First-principles data

compound & symmetry & case & theory & remark & result \\
\hline
orthorhombic nickel monosilicide (NiSi) & Pnma & free-standing (010) slab, 0.67 nm thick,, 4 atomic layers, with 3.5 F atoms/nm² adsorbed in an ordered layer on the top face, 300 K, current along [100] & DFT-r2SCAN & not checked against measurements & ballistic conductance per width (Fermi level shifted by -0.2 eV) 3.46 G₀/nm; ballistic conductance per width (Fermi level shifted by -0.1 eV) 3.66 G₀/nm; ballistic conductance per width (Fermi level shifted by +0.1 eV) 5.06 G₀/nm; ballistic conductance per width (Fermi level shifted by +0.2 eV) 5.31 G₀/nm \\
TaP & I41md & free-standing 0.65 nm thick (112) film, 6 atomic layers, unlike faces with the top one Ta-terminated, 300 K, current along [1-10] & DFT-r2SCAN & not checked against measurements; magnetic here, unlike the bulk, perhaps spuriously; functionals differ widely on its moments & ballistic conductance per width 1.74 G₀/nm; ballistic conductance per cross-sectional area 0.207 ×10¹⁵ S/m²; ratio to the bulk's ballistic conductance per area 3.83; ratio to the bulk's conductivity (at the same constant relaxation time) 1.29; share of the ballistic conductance in the majority spin channel 56 % \\
cubic nickel monoaluminide (NiAl) & Pm-3m & free-standing (111) slab, 0.74 nm thick,, 9 atomic layers, both faces Al-terminated, with 7.1 O atoms/nm² adsorbed in an ordered layer on the top face, 300 K, current along [1-21] & RPBE on rescaled r²SCAN geometries & not checked against measurements & ballistic conductance per width (Fermi level shifted by -0.2 eV) 5.30 G₀/nm; ballistic conductance per width (Fermi level shifted by -0.1 eV) 4.86 G₀/nm; ballistic conductance per width (Fermi level shifted by +0.1 eV) 6.83 G₀/nm; ballistic conductance per width (Fermi level shifted by +0.2 eV) 6.26 G₀/nm \\
RuAl & Pm-3m & free-standing 0.75 nm thick (100) film, 5 atomic layers, both faces Al-terminated, with 5.6 F atoms/nm² adsorbed in an ordered layer on the top face, 300 K, current along [010] & PBEsol on rescaled r²SCAN geometries & not checked against measurements & ballistic conductance per width (Fermi level shifted by -0.2 eV) 8.59 G₀/nm; ballistic conductance per width (Fermi level shifted by -0.1 eV) 7.55 G₀/nm; ballistic conductance per width (Fermi level shifted by +0.1 eV) 5.37 G₀/nm; ballistic conductance per width (Fermi level shifted by +0.2 eV) 5.46 G₀/nm \\
orthorhombic titanium disilicide (TiSi$_2$) & Fddd & free-standing (010) slab, 1.85 nm thick,, with a the shortest axis and c the longest, 27 atomic layers, both faces Si-terminated and cut 0.72 Å above the next Ti layer, 300 K, current along [100] & DFT-r2SCAN & not checked against measurements & ballistic conductance per width 13.4 G₀/nm; ballistic conductance per cross-sectional area 0.559 ×10¹⁵ S/m²; ratio to the bulk's ballistic conductance per area 0.836; ratio to the bulk's conductivity (at the same constant relaxation time) 0.598 \\
cubic platinum (Pt) & Fm-3m & free-standing (100) slab, 1.18 nm thick,, 6 atomic layers, 300 K, current along [011] & r²SCAN on rescaled PBEsol geometries & not checked against measurements & ballistic conductance per width (Fermi level shifted by -0.2 eV) 26.6 G₀/nm; ballistic conductance per width (Fermi level shifted by -0.1 eV) 25.3 G₀/nm; ballistic conductance per width (Fermi level shifted by +0.1 eV) 20.7 G₀/nm; ballistic conductance per width (Fermi level shifted by +0.2 eV) 19.5 G₀/nm \\
cubic iridium (Ir) & Fm-3m & free-standing (110) slab, 0.68 nm thick,, 5 atomic layers, with 9.5 F atoms/nm² adsorbed in an ordered layer on the top face, 300 K, current along [1-10] & PBEsol on rescaled r²SCAN geometries & not checked against measurements; functionals differ widely on its moments & ballistic conductance per width 13.7 G₀/nm; ballistic conductance per cross-sectional area 1.57 ×10¹⁵ S/m²; ratio to the bulk's ballistic conductance per area 0.766; ratio to the bulk's conductivity (at the same constant relaxation time) 0.468; ratio to the clean film's ballistic conductance (along the same crystal direction) 0.888 \\
cubic titanium(III) nitride (TiN) & Fm-3m & free-standing (110) slab, 1.2 nm thick,, 8 atomic layers, 300 K, current along [1-10] & PBEsol on rescaled r²SCAN geometries & not checked against measurements & ballistic conductance per width 11.7 G₀/nm; ballistic conductance per cross-sectional area 0.764 ×10¹⁵ S/m²; ratio to the bulk's ballistic conductance per area 0.602; ratio to the bulk's conductivity (at the same constant relaxation time) 0.336 \\